{"compound": "NaLiCdF4", "space_group": "#74", "method": "r2SCAN shifted to the HSE06 gap", "refractive index n_a at 589 nm": 1.43, "index of refraction for b-polarized light (589 nm)": 1.44, "n (E ∥ c, λ = 589 nm)": 1.44}
{"compound": "Na2MgMnCl6", "space_group": "#146", "method": "r2SCAN+U", "CBM effective mass [m_e]": 15.00}
{"compound": "C16H14CuIN2S3", "space_group": "#2", "method": "r2SCAN+rVV10", "computed minimum direct band gap with spin-orbit coupling [eV]": 1.91}
{"compound": "Zr3Au2Al7", "space_group": "R-3m", "method": "DFT-r2SCAN", "density of states at the Fermi level [per eV per atom]": 0.31}
{"compound": "KAl(BH4)4", "space_group": "#70", "method": "DFT-r2SCAN", "stiffness matrix element C44 [GPa]": 6.9, "stiffness matrix element C55 [GPa]": 7.8, "stiffness matrix element C66 [GPa]": 7.2}
{"compound": "Y2Rh2In3", "space_group": "C2/m", "method": "DFT-r2SCAN", "Im ε_inter at ħω = 3 eV": 13, "Im ε_inter at ħω = 5 eV": 8.1}
{"compound": "Sc4CoSb", "space_group": "#15", "method": "DFT-r2SCAN", "saturation magnetization [T]": 0.027, "spin polarization ratio at the Fermi level [%]": -35}
{"compound": "Cs2TiP4O13", "space_group": "#2", "method": "r2SCAN shifted to the HSE06 gap", "optical absorption edge at 1 μm⁻¹ (direct transitions only) [eV]": 4.59, "computed excess of the optical onset over the energy gap [eV]": 0.04, "optical absorption edge at 10 μm⁻¹ (direct transitions only) [eV]": 4.70, "direct optical absorption coefficient α at λ = 589 nm [per μm]": 0.00, "ideal solar cell efficiency η (thickness L = 0.5 μm, direct absorption) [%]": 0.0}
{"compound": "Sc3Ni2Ge3", "space_group": "Cmcm", "method": "DFT-r2SCAN", "Sc 3d PDOS at E_F (states/eV/Sc atom)": 0.47, "Ni 3d PDOS at E_F (states/eV/Ni atom)": 0.31, "Ge 4s PDOS at E_F (states/eV/Ge atom)": 0.011, "Ge 4p PDOS at E_F (states/eV/Ge atom)": 0.17}
{"compound": "Ga2UCl6", "space_group": "#14", "method": "DFT-HSE06", "magnitude of the largest U magnetic moment within atomic spheres [Bohr magnetons]": 1.87}
{"compound": "ZrCu4Zn8", "space_group": "I4/mmm", "method": "DFT-r2SCAN", "unscreened Drude plasma energy [eV]": 4.53, "lowest bare plasma energy over all polarisations [eV]": 4.21, "lowest-energy plasmon [eV]": 13.28, "plasmonic figure of merit −ε′/ε″ at 633 nm": 0.67, "solar absorptance of an opaque sample [%]": 33, "VLT (10 nm film) [%]": 32}
{"compound": "TiTaN2", "space_group": "#123", "method": "DFT-r2SCAN", "mean atoms-in-molecules (AIM) basin volume for Ti [Å^3]": 8.1, "mean atoms-in-molecules (AIM) basin volume for Ta [Å^3]": 10.6, "mean atoms-in-molecules (AIM) basin volume for N [Å^3]": 10.9}
{"compound": "TaMo2", "space_group": "#139", "method": "DFT-r2SCAN", "cell volume per atom [Å3/atom]": 16}
{"compound": "LaNiCuGaSn", "space_group": "#129", "method": "DFT-r2SCAN", "stiffness matrix element C11 [GPa]": 165, "stiffness matrix element C12 [GPa]": 39.0, "stiffness matrix element C13 [GPa]": 86.4, "stiffness matrix element C33 [GPa]": 122, "stiffness matrix element C44 [GPa]": 29.5, "stiffness matrix element C66 [GPa]": 26.8}
{"compound": "Rb2PdCrS4", "space_group": "Fddd", "method": "r2SCAN+rVV10", "CBM effective mass [m_e]": 5.10}
{"compound": "phosphonium bromide", "space_group": "#129", "method": "r2SCAN+rVV10", "ΔE_hull [meV atom⁻¹]": 0.0, "cohesive energy [eV atom⁻¹]": 2.62, "ρ [g/cm3]": 2.50, "expt.": "density 2.292 g/cm³ (288 K, buoyancy)"}
{"compound": "Sr2Pd6GaAs", "space_group": "#166", "method": "DFT-r2SCAN", "L*": 76, "a* coordinate in CIELAB color space": -1, "CIELAB b*": 0.00, "CIELAB chroma C*": 1}
{"compound": "BiAmO3", "space_group": "C2/m", "method": "DFT-r2SCAN", "VB1–VB2 splitting in the spin channel of the VBM [eV]": 0.25}
{"compound": "Ba2CeThO6", "space_group": "#14", "method": "DFT-r2SCAN", "valence-band separation E_v1 − E_v2 [eV]": 0.00}
{"compound": "Li2CrV3O8", "space_group": "C2/c", "method": "r2SCAN+U", "ΔE_hull [meV atom⁻¹]": 22, "ρ [g/cm3]": 4.08}
{"compound": "KTl3Sb2Se6", "space_group": "C2/m", "system": "121Sb Mössbauer spectrum", "method": "r2SCAN+rVV10", "Sb Mössbauer isomer shift with respect to InSb [mm/s]": -6.21, "Sb Mössbauer quadrupole coupling constant e²qQ [mm/s]": 5.11, "V_zz at the Sb nucleus [×10²¹ V/m²]": -11.7, "Sb-site field-gradient asymmetry parameter": 0.07}
{"compound": "TlCuF5", "space_group": "C2/c", "method": "DFT-r2SCAN", "cell volume per atom [Å3/atom]": 14}
{"compound": "BaMg6Au3", "space_group": "#11", "method": "DFT-r2SCAN", "NN Mg–Au separation [Å]": 2.62, "NN Ba–Au separation [Å]": 3.38}
{"compound": "Y5Ag2Si2", "space_group": "Cmce", "method": "DFT-r2SCAN", "Im ε_inter at ħω = 3 eV": 9.3, "Im ε_inter at ħω = 5 eV": 6.0}